r²SCAN run on Mg5Pt2Ag intermetallic (Pbam) finished: nearest neighbours (Mg–Ag) = 2.74 Å, nearest neighbours (Mg–Pt) = 2.79 Å
r²SCAN run on Y5Sc intermetallic (Amm2) finished: nearest neighbours (Y–Sc) = 3.52 Å, nearest neighbours (Y–Y) = 3.52 Å
r2SCAN+U+rVV10 run on In2TiF6 (indium titanium fluoride) (C2/m) finished: nearest neighbours (Ti–F) = 1.87 Å, nearest neighbours (In–F) = 2.48 Å
r²SCAN run on Hf5MnCo4 intermetallic (P4/mmm) finished: nearest neighbours (Hf–Mn) = 2.71 Å, nearest neighbours (Hf–Co) = 2.72 Å
r2SCAN+rVV10 run on CdIrCl6 (C2) finished: nearest neighbours (Ir–Cl) = 2.32 Å, nearest neighbours (Cd–Cl) = 2.61 Å
r2SCAN+rVV10 run on BiCa4SbO (I4mm) finished: nearest neighbours (Ca–O) = 2.35 Å, nearest neighbours (Ca–Sb) = 3.14 Å, nearest neighbours (Ca–Bi) = 3.25 Å
r²SCAN run on Zr2CoGe (zirconium cobalt germanide) (Pmn21) finished: nearest neighbours (Co–Ge) = 2.51 Å, nearest neighbours (Zr–Co) = 2.65 Å
r²SCAN run on YHfAg6 intermetallic (Pmm2) finished: nearest neighbours (Ag–Ag) = 2.84 Å, nearest neighbours (Hf–Ag) = 2.90 Å, nearest neighbours (Y–Ag) = 2.99 Å
r2SCAN+U run on Tl4PaU3O12 (thallium protactinium uranium oxide) (Im-3m) finished: nearest neighbours (U–O) = 2.16 Å, nearest neighbours (Pa–O) = 2.18 Å, nearest neighbours (Tl–O) = 3.07 Å
r²SCAN run on MgNiRhAl intermetallic (F-43m) finished: nearest neighbours (Mg–Ni) = 2.58 Å, nearest neighbours (Mg–Rh) = 2.58 Å, nearest neighbours (Ni–Al) = 2.58 Å
r²SCAN run on Li2AgIrCl8 (lithium silver iridium chloride) (P-1) finished: nearest neighbours (Ir–Cl) = 2.31 Å, nearest neighbours (Ag–Cl) = 2.39 Å, nearest neighbours (Li–Cl) = 2.45 Å
r²SCAN run on YZrB4 (yttrium zirconium boride) (Immm) finished: nearest neighbours (B–B) = 1.86 Å, nearest neighbours (Y–B) = 2.62 Å, nearest neighbours (Zr–B) = 2.62 Å
r²SCAN run on BaMg2Au2Ga2 intermetallic (R-3m) finished: nearest neighbours (Au–Ga) = 2.61 Å, nearest neighbours (Mg–Au) = 2.81 Å, nearest neighbours (Ba–Ga) = 3.54 Å
r²SCAN run on Ca2CuIn6Sn2 intermetallic (P4/mmm) finished: nearest neighbours (Cu–In) = 2.76 Å, nearest neighbours (In–In) = 3.02 Å, nearest neighbours (Ca–Sn) = 3.27 Å
r²SCAN run on TiCo6Zn5 intermetallic (P2/m) finished: nearest neighbours (Co–Zn) = 2.46 Å, nearest neighbours (Ti–Co) = 2.54 Å
r2SCAN+rVV10 run on K2AuBi intermetallic (Cmcm) finished: nearest neighbours (Au–Bi) = 2.74 Å, nearest neighbours (K–Au) = 3.51 Å